DFT results

Compound	Space group	System	Theory	Remark	Result	lab value
Si2O3S	C2/m	-	r2SCAN+rVV10	-	exfoliation energy 5.2 meV/Å²	-
NdMgNi4	F-43m	(110) surface	DFT-r2SCAN	-	work function 3.62 eV	-
AgMgAlS<sub>3</sub>	C222<sub>1</sub>	-	DFT-HSE06	-	calculated band gap 2.81 eV	-
Ba<sub>4</sub>Sb<sub>2</sub>S	I-42d	-	r2SCAN+rVV10	-	formation energy -1.61 eV/atom	-
Mg2ZnTe3	Cmc21	-	DFT-HSE06	-	magnetic moment 0.00 μB/atom	-
RhAuSn<sub>4</sub>	P4/mmm	(100) surface	DFT-r2SCAN	-	surface energy 0.66 J/m2	-
Ag<sub>3</sub>Ga<sub>4</sub>O<sub>8</sub>	R-3m	(10-11) surface	DFT-r2SCAN	-	surface energy 0.77 J/m2	-
Mg2Mo3O8	P63mc	(10-13) surface	r2SCAN+U+rVV10	may be polar	surface energy 1.67 J/m2	-
Fe<sub>5</sub>Si<sub>2</sub>Te<sub>2</sub>	P4<sub>2</sub>/m	-	DFT-r2SCAN	-	volume 16.8 Å³/atom	-
Rh4PtCu4Zn7Ge2	P4/mmm	-	DFT-r2SCAN	-	bulk modulus 166 GPa	-
NaScSnO<sub>4</sub>	P2<sub>1</sub>/c	-	DFT-HSE06	-	calculated band gap 4.61 eV	-
InGa4Sb5	Imm2	(010) surface	DFT-r2SCAN	-	ionization potential 4.72 eV	-
Sn<sub>2</sub>O<sub>3</sub>	R-3	-	DFT-HSE06	-	calculated band gap 3.54 eV	-
In25Se24	P-31m	-	r2SCAN+rVV10	-	mean surface energy of the equilibrium shape 0.21 J/m²; share of the equilibrium shape on its main form of face 65 %; flatness of the equilibrium shape 5.47; elongation of the equilibrium shape 1; formation energy of a 5 nm particle -0.514 eV per atom	-
La2Se3	Pnma	-	DFT-HSE06	-	calculated least direct gap 1.13 eV; calculated band gap with spin-orbit coupling 1.05 eV	La2Se3 (I-43d): band gap 2.3 eV
Ge<sub>2</sub>WN<sub>4</sub>	P6<sub>3</sub>/mmc	(0001) surface	r2SCAN+rVV10	-	surface energy 0.24 J/m2	-
K<sub>4</sub>MgBr<sub>6</sub>	R-3c	-	r2SCAN+rVV10	-	calculated band gap 4.81 eV	-
NiAu<sub>7</sub>In	Cm	-	DFT-r2SCAN	-	magnetic moment 0.00 μB/atom	-
Zn<sub>3</sub>SnO<sub>2</sub>F<sub>6</sub>	P2/m	-	r2SCAN+rVV10	-	volume 11.6 Å³/atom	-
Sr<sub>23</sub>Zr<sub>4</sub>GeO<sub>32</sub>	Cm	-	PBE0	-	formation energy -2.93 eV/atom	-
Co<sub>3</sub>NiRh<sub>4</sub>Ga<sub>8</sub>	Pm-3m	-	DFT-r2SCAN	-	volume 12.8 Å³/atom	-
K2AgAl13Te20	P1	-	r2SCAN+rVV10	-	calculated band gap 1.52 eV	-
Ba<sub>2</sub>Sr(O<sub>2</sub>)<sub>3</sub>	C2/m	-	DFT-r2SCAN	-	shear modulus 42 GPa; Young's modulus 107 GPa	-
WRu2Os	Cmcm	(110) surface	DFT-r2SCAN	-	surface energy 2.95 J/m2	-